Relaxed structures from a DFT study of interstitial C at the 30° Shockley partial in C (Fd-3m)

They can include metastable forms and reference structures, such as a clean host or a free molecule. Learned potentials proposed many of the starting structures, and made any amorphous part.

The defect in the dipole's cell (C577, charge -1, net moment 1 μB), relaxed in r2SCAN:
577
Lattice="13.4648 -12.3769 0.6472 12.7765 12.3769 -0.4994 0 0 10.0687" pbc="T T T"
C 7.855 5.913 -0.187
C 10.814 3.849 -0.061
C 16.621 4.382 -0.066
C 12.256 5.907 -0.06
C 16.61 5.914 -0.081
C 9.328 6.424 -0.124
C 13.71 6.421 -0.052
C 18.054 6.435 -0.121
C 9.339 7.973 -0.118
C 10.813 8.485 -0.058
C 9.403 1.781 -0.026
C 13.778 1.798 0.016
C 10.85 2.307 -0.019
C 15.214 2.318 -0.003
C 15.182 3.859 -0.038
C 12.267 4.366 -0.047
C 13.717 7.961 -0.041
C 15.168 8.471 -0.046
C 10.848 10.033 -0.017
C 15.191 10.01 -0.012
C 12.323 10.546 0.019
C 8.117 -0.293 0.133
C 12.401 -0.263 0.087
C 9.509 0.236 0.076
C 13.835 0.254 0.07
C 8.142 -1.853 0.207
C 21.385 -0.487 0.19
C 6.736 -3.94 0.316
C 6.735 -2.454 0.305
C 19.841 -2.316 0.32
C 5.279 -4.426 0.378
C 19.833 -3.866 0.361
C 21.343 -1.907 0.391
C 3.85 -1.859 0.466
C 3.884 -0.282 0.557
C 2.503 0.25 0.619
C 2.627 1.814 0.739
C 25.866 -0.263 0.758
C 24.438 0.268 0.783
C 4.128 2.315 0.801
C 4.16 3.861 0.86
C 21.66 2.369 1.032
C 21.681 3.904 1.021
C 5.643 4.355 0.973
C 7.12 6.442 1.035
C 8.607 3.84 1.133
C 18.785 4.42 1.128
C 18.78 5.937 1.115
C 6.025 -0.436 1.2
C 7.183 1.743 1.152
C 20.195 1.945 1.206
C 8.639 2.293 1.184
C 17.377 2.341 1.223
C 13.004 3.852 1.224
C 17.351 3.88 1.184
C 10.071 4.362 1.172
C 14.449 4.37 1.217
C 10.061 5.909 1.157
C 14.437 5.908 1.204
C 11.525 6.424 1.19
C 15.884 6.423 1.188
C 11.534 7.969 1.203
C 15.888 7.955 1.193
C 12.997 8.48 1.225
C 14.581 -0.258 1.337
C 11.66 0.25 1.335
C 16.012 0.265 1.317
C 11.595 1.792 1.266
C 15.951 1.81 1.26
C 13.038 2.311 1.26
C 13.03 10.024 1.265
C 14.489 10.537 1.272
C 11.739 -10.541 1.385
C 13.201 -10.029 1.386
C 13.238 -8.485 1.431
C 14.701 -7.976 1.445
C 13.237 -3.86 1.442
C 13.204 -2.319 1.409
C 10.29 -1.816 1.419
C 14.648 -1.801 1.401
C 10.229 -0.273 1.361
C 18.881 -0.206 1.384
C 21.309 0.01 1.404
C 7.347 0.202 1.35
C 10.349 -7.96 1.478
C 10.353 -6.427 1.485
C 14.713 -6.431 1.465
C 11.801 -5.913 1.463
C 16.177 -5.921 1.494
C 11.79 -4.375 1.453
C 16.17 -4.372 1.485
C 8.887 -3.881 1.499
C 17.633 -3.853 1.522
C 8.862 -2.345 1.466
C 17.611 -2.302 1.478
C 19.083 -1.754 1.507
C 19.116 -6.457 1.613
C 7.456 -5.933 1.568
C 7.45 -4.414 1.56
C 6.008 -1.908 1.55
C 20.59 -4.37 1.671
C 4.556 -3.914 1.658
C 4.571 -2.392 1.671
C 22.073 -3.865 1.772
C 22.093 -2.307 1.792
C 4.737 0.213 1.79
C 20.097 0.515 1.772
C 23.579 -1.8 1.886
C 1.781 -0.271 1.857
C 0.361 0.259 1.891
C 23.695 -0.228 2.034
C 4.864 1.764 2.055
C 22.344 0.408 2.262
C 22.396 1.926 2.273
C 6.385 2.246 2.3
C 6.385 3.821 2.281
C 20.955 4.435 2.311
C 7.856 5.916 2.33
C 19.483 2.502 2.427
C 19.489 3.97 2.388
C 7.858 4.352 2.35
C 16.61 5.917 2.436
C 9.326 6.429 2.393
C 18.054 6.438 2.397
C 9.335 7.985 2.402
C 9.395 1.779 2.494
C 13.779 1.799 2.532
C 18.08 1.862 2.496
C 10.847 2.305 2.499
C 15.213 2.32 2.514
C 10.812 3.848 2.455
C 15.182 3.86 2.478
C 12.267 4.365 2.469
C 16.621 4.385 2.451
C 12.255 5.908 2.456
C 13.711 6.422 2.464
C 13.719 7.963 2.474
C 10.808 8.493 2.456
C 15.173 8.474 2.469
C 10.837 10.042 2.5
C 15.204 10.015 2.501
C 12.317 10.549 2.536
C 13.91 -10.55 2.628
C 12.407 -0.262 2.603
C 16.709 -0.243 2.612
C 9.47 0.238 2.606
C 13.839 0.256 2.586
C 18.085 0.282 2.582
C 11.052 -9.985 2.691
C 15.384 -10.036 2.652
C 11.077 -8.46 2.718
C 15.423 -8.493 2.704
C 12.524 -7.958 2.703
C 12.531 -6.422 2.717
C 13.984 -5.912 2.719
C 9.618 -4.384 2.746
C 13.973 -4.372 2.711
C 11.058 -3.864 2.712
C 15.426 -3.858 2.722
C 11.028 -2.325 2.679
C 15.391 -2.317 2.685
C 8.12 -1.835 2.729
C 12.464 -1.806 2.656
C 16.837 -1.79 2.693
C 8.026 -0.302 2.661
C 16.899 -7.99 2.752
C 8.183 -6.43 2.804
C 16.912 -6.437 2.771
C 9.628 -5.914 2.758
C 18.383 -5.926 2.835
C 18.383 -4.36 2.819
C 6.716 -3.896 2.837
C 6.702 -2.352 2.825
C 5.276 -4.416 2.895
C 19.86 -3.828 2.884
C 19.862 -2.246 2.863
C 3.885 -1.858 2.979
C 21.387 -1.744 3.075
C 3.99 -0.302 3.06
C 2.552 0.245 3.116
C 2.64 1.81 3.249
C 25.865 -0.26 3.279
C 24.446 0.275 3.316
C 20.203 0.5 3.327
C 4.134 2.308 3.312
C 21.562 -0.161 3.433
C 4.164 3.859 3.374
C 21.669 2.445 3.542
C 5.645 4.356 3.487
C 20.23 1.967 3.624
C 21.68 3.946 3.551
C 18.776 5.947 3.646
C 7.121 6.444 3.551
C 7.162 1.736 3.679
C 8.632 2.286 3.703
C 17.363 2.35 3.749
C 8.604 3.836 3.65
C 13.004 3.852 3.74
C 17.344 3.888 3.711
C 10.07 4.359 3.688
C 14.449 4.37 3.734
C 18.777 4.438 3.663
C 10.061 5.908 3.671
C 14.437 5.907 3.721
C 11.526 6.423 3.704
C 15.882 6.423 3.705
C 11.536 7.969 3.716
C 15.886 7.954 3.712
C 13 8.479 3.739
C 18.925 -0.19 3.827
C 11.663 0.25 3.844
C 11.597 1.792 3.781
C 15.94 1.813 3.787
C 13.038 2.312 3.777
C 13.035 10.022 3.776
C 14.495 10.537 3.783
C 11.749 -10.531 3.911
C 13.207 -10.023 3.907
C 13.24 -8.48 3.949
C 13.202 -2.318 3.928
C 10.291 -1.815 3.931
C 14.643 -1.801 3.922
C 10.236 -0.272 3.868
C 14.569 -0.257 3.868
C 7.272 0.2 3.935
C 15.989 0.266 3.85
C 14.703 -7.972 3.964
C 10.353 -7.942 3.999
C 10.356 -6.417 4.006
C 14.714 -6.428 3.982
C 11.803 -5.907 3.982
C 16.178 -5.918 4.012
C 11.791 -4.372 3.972
C 16.171 -4.369 4.002
C 8.888 -3.88 4.011
C 13.236 -3.858 3.96
C 17.636 -3.845 4.039
C 8.864 -2.344 3.978
C 17.606 -2.293 3.995
C 19.075 -1.736 4.022
C 19.119 -6.453 4.129
C 7.454 -5.927 4.08
C 7.45 -4.412 4.069
C 20.594 -4.362 4.189
C 4.552 -3.917 4.181
C 4.562 -2.399 4.207
C 5.984 -1.905 4.16
C 22.075 -3.865 4.294
C 22.103 -2.309 4.346
C 23.598 -1.811 4.42
C 1.798 -0.272 4.36
C 4.66 0.219 4.373
C 0.38 0.258 4.394
C 5.972 -0.433 4.522
C 23.696 -0.243 4.565
C 4.844 1.774 4.583
C 22.252 0.315 4.67
C 22.356 1.878 4.745
C 6.378 2.257 4.819
C 6.382 3.824 4.798
C 20.956 4.439 4.832
C 7.857 5.913 4.845
C 19.524 2.393 4.92
C 19.51 3.924 4.899
C 7.858 4.351 4.866
C 9.329 6.424 4.906
C 18.051 6.442 4.918
C 9.342 7.975 4.915
C 9.404 1.78 5.008
C 18.109 1.844 5.001
C 10.85 2.306 5.015
C 15.208 2.322 5.034
C 10.815 3.846 4.971
C 15.179 3.862 4.998
C 12.268 4.365 4.986
C 16.617 4.388 4.971
C 12.257 5.906 4.972
C 16.607 5.918 4.956
C 13.711 6.42 4.98
C 13.719 7.96 4.991
C 10.818 8.483 4.971
C 15.169 8.471 4.986
C 10.859 10.027 5.016
C 15.194 10.01 5.02
C 12.334 10.543 5.049
C 13.921 -10.55 5.141
C 12.398 -0.263 5.123
C 16.756 -0.241 5.114
C 9.51 0.236 5.11
C 13.829 0.255 5.107
C 18.189 0.3 5.074
C 13.775 1.799 5.052
C 11.039 -10.01 5.201
C 15.391 -10.037 5.166
C 11.068 -8.47 5.235
C 15.426 -8.493 5.219
C 12.521 -7.964 5.22
C 12.529 -6.424 5.235
C 13.984 -5.913 5.236
C 13.973 -4.372 5.228
C 11.056 -3.862 5.231
C 15.428 -3.857 5.239
C 11.024 -2.324 5.198
C 15.393 -2.313 5.202
C 8.143 -1.853 5.242
C 12.46 -1.805 5.175
C 16.842 -1.787 5.209
C 8.117 -0.293 5.168
C 16.9 -7.991 5.267
C 8.178 -6.422 5.327
C 16.912 -6.438 5.287
C 9.627 -5.91 5.278
C 9.616 -4.381 5.265
C 18.381 -4.362 5.335
C 6.735 -2.453 5.339
C 18.383 -5.927 5.351
C 5.277 -4.423 5.415
C 6.735 -3.938 5.352
C 19.855 -3.831 5.399
C 19.853 -2.251 5.382
C 3.852 -1.859 5.498
C 21.38 -1.772 5.605
C 3.888 -0.282 5.588
C 2.51 0.25 5.649
C 25.891 -0.265 5.78
C 24.478 0.263 5.813
C 2.631 1.815 5.772
C 4.13 2.315 5.834
C 21.515 -0.208 5.885
C 4.161 3.861 5.894
C 21.668 2.404 6.045
C 5.643 4.355 6.005
C 21.681 3.924 6.06
C 7.121 6.438 6.065
C 6.026 -0.436 6.235
C 7.183 1.742 6.186
C 20.228 1.919 6.171
C 8.639 2.291 6.217
C 8.608 3.837 6.166
C 17.349 3.883 6.222
C 10.072 4.357 6.203
C 18.784 4.425 6.169
C 10.065 5.9 6.185
C 14.437 5.908 6.239
C 18.778 5.941 6.157
C 11.528 6.418 6.221
C 15.883 6.424 6.224
C 11.541 7.961 6.233
C 15.888 7.956 6.229
C 11.595 1.792 6.302
C 15.948 1.812 6.297
C 13.037 2.312 6.296
C 17.374 2.345 6.259
C 13.003 3.852 6.259
C 14.449 4.37 6.253
C 13.004 8.476 6.256
C 13.041 10.019 6.296
C 14.497 10.535 6.303
C 11.757 -10.541 6.418
C 13.211 -10.027 6.418
C 13.202 -2.318 6.445
C 14.644 -1.801 6.438
C 10.229 -0.273 6.396
C 14.578 -0.257 6.377
C 18.893 -0.203 6.363
C 7.347 0.202 6.385
C 11.659 0.25 6.371
C 16.006 0.266 6.356
C 13.242 -8.484 6.465
C 10.351 -7.953 6.515
C 14.703 -7.974 6.48
C 10.355 -6.422 6.522
C 14.714 -6.43 6.499
C 11.802 -5.911 6.499
C 16.178 -5.92 6.528
C 11.79 -4.374 6.489
C 16.169 -4.372 6.518
C 8.887 -3.879 6.536
C 13.236 -3.859 6.477
C 8.862 -2.344 6.502
C 17.602 -2.301 6.511
C 10.289 -1.815 6.455
C 19.06 -1.752 6.541
C 20.218 0.443 6.486
C 19.118 -6.456 6.645
C 7.454 -5.928 6.608
C 7.449 -4.411 6.598
C 17.632 -3.851 6.555
C 6.008 -1.907 6.585
C 20.596 -4.374 6.701
C 4.556 -3.913 6.695
C 4.572 -2.391 6.706
C 22.083 -3.886 6.8
C 22.117 -2.341 6.842
C 4.738 0.213 6.825
C 23.622 -1.83 6.923
C 1.793 -0.272 6.886
C 0.383 0.256 6.917
C 23.759 -0.263 7.035
C 22.376 0.27 7.057
C 4.864 1.763 7.09
C 22.395 1.851 7.225
C 6.385 2.244 7.334
C 6.384 3.818 7.314
C 20.96 4.425 7.344
C 19.51 2.446 7.426
C 19.503 3.937 7.411
C 7.858 4.348 7.382
C 7.857 5.906 7.361
C 9.333 6.411 7.418
C 18.055 6.437 7.434
C 9.347 7.948 7.423
C 9.395 1.779 7.529
C 18.101 1.846 7.516
C 10.846 2.305 7.534
C 10.813 3.846 7.49
C 15.183 3.86 7.515
C 12.267 4.364 7.505
C 16.623 4.383 7.488
C 12.257 5.906 7.491
C 16.61 5.916 7.473
C 13.711 6.421 7.499
C 13.721 7.962 7.51
C 10.821 8.472 7.486
C 15.174 8.474 7.505
C 10.864 10.015 7.53
C 15.206 10.015 7.537
C 12.408 -0.262 7.64
C 16.738 -0.244 7.637
C 9.47 0.238 7.641
C 13.841 0.255 7.623
C 18.134 0.284 7.587
C 13.781 1.799 7.569
C 15.216 2.319 7.551
C 12.335 10.538 7.565
C 13.919 -10.552 7.66
C 11.053 -10.018 7.705
C 15.388 -10.037 7.685
C 11.072 -8.477 7.748
C 15.425 -8.494 7.738
C 12.522 -7.967 7.736
C 13.973 -4.374 7.745
C 11.058 -3.864 7.748
C 11.028 -2.325 7.715
C 15.392 -2.316 7.719
C 12.464 -1.806 7.692
C 16.839 -1.791 7.726
C 8.025 -0.301 7.696
C 16.899 -7.991 7.786
C 8.183 -6.435 7.842
C 12.529 -6.427 7.751
C 16.911 -6.44 7.804
C 9.628 -5.916 7.794
C 13.983 -5.915 7.753
C 9.618 -4.386 7.782
C 18.381 -4.368 7.849
C 15.426 -3.859 7.756
C 8.12 -1.835 7.764
C 18.382 -5.93 7.867
C 5.276 -4.416 7.932
C 6.716 -3.896 7.873
C 19.858 -3.844 7.91
C 6.701 -2.352 7.861
C 19.865 -2.273 7.885
C 3.885 -1.858 8.015
C 21.416 -1.81 8.07
C 3.99 -0.302 8.096
C 21.647 -0.24 8.225
C 2.552 0.245 8.152
C 20.306 0.408 8.202
C 25.893 -0.267 8.296
C 24.491 0.253 8.321
C 2.64 1.809 8.284
C 4.133 2.307 8.347
C 4.163 3.856 8.408
C 21.685 2.377 8.541
C 5.643 4.351 8.521
C 20.27 1.879 8.6
C 21.689 3.905 8.569
C 7.118 6.432 8.581
C 7.161 1.736 8.714
C 8.632 2.286 8.738
C 8.604 3.836 8.685
C 17.353 3.877 8.742
C 10.07 4.358 8.724
C 18.789 4.412 8.69
C 10.062 5.904 8.707
C 18.782 5.933 8.677
C 11.527 6.42 8.742
C 15.883 6.422 8.741
C 15.886 7.953 8.748
C 19.006 -0.219 8.815
C 11.597 1.793 8.817
C 15.954 1.808 8.818
C 13.039 2.311 8.812
C 17.381 2.337 8.778
C 13.004 3.852 8.776
C 14.45 4.369 8.769
C 14.437 5.907 8.756
C 11.538 7.964 8.754
C 13.001 8.478 8.776
C 13.037 10.021 8.814
C 14.495 10.536 8.82
C 11.754 -10.551 8.934
C 13.207 -10.029 8.937
C 10.236 -0.272 8.903
C 14.582 -0.258 8.9
C 11.664 0.25 8.879
C 16.014 0.263 8.88
C 13.239 -8.486 8.982
C 10.352 -7.961 9.028
C 14.701 -7.975 8.997
C 10.355 -6.428 9.038
C 14.713 -6.431 9.016
C 11.802 -5.914 9.016
C 16.177 -5.922 9.045
C 11.79 -4.376 9.006
C 16.171 -4.373 9.035
C 8.887 -3.882 9.046
C 13.237 -3.86 8.995
C 8.864 -2.345 9.013
C 13.204 -2.319 8.963
C 17.612 -2.3 9.021
C 10.291 -1.816 8.966
C 14.647 -1.802 8.956
C 19.087 -1.765 9.045
C 7.271 0.2 8.97
C 7.456 -5.935 9.114
C 7.451 -4.416 9.104
C 17.635 -3.854 9.07
C 19.115 -6.462 9.162
C 20.59 -4.389 9.216
C 4.551 -3.917 9.216
C 4.561 -2.399 9.242
C 5.983 -1.905 9.196
C 22.087 -3.919 9.295
C 22.117 -2.415 9.309
C 23.619 -1.845 9.431
C 1.793 -0.273 9.4
C 4.658 0.219 9.409
C 0.373 0.256 9.431
C 23.751 -0.279 9.532
C 22.356 0.209 9.469
C 5.97 -0.433 9.559
C 4.843 1.773 9.619
C 22.361 1.799 9.747
C 6.381 3.823 9.834
C 6.378 2.257 9.855
C 19.523 3.891 9.923
C 7.857 4.352 9.902
C 20.963 4.41 9.857
C 18.126 1.826 10.032
C 19.54 2.339 9.956
C 16.787 -0.247 10.143
C 18.246 0.294 10.106
C 13.915 -10.553 10.176
C 11.03 -10.034 10.225
C 15.387 -10.039 10.202
C 11.025 -2.325 10.232
C 15.399 -2.314 10.235
C 12.461 -1.806 10.209
C 16.856 -1.79 10.24
C 11.062 -8.486 10.264
C 15.423 -8.496 10.253
C 12.517 -7.972 10.253
C 16.897 -7.995 10.302
C 12.527 -6.429 10.268
C 16.909 -6.445 10.321
C 9.627 -5.919 10.31
C 13.983 -5.916 10.27
C 9.616 -4.386 10.298
C 13.974 -4.373 10.262
C 11.056 -3.865 10.264
C 15.43 -3.858 10.273
C 8.182 -6.438 10.355
C 18.375 -5.938 10.385
C 18.374 -4.383 10.368
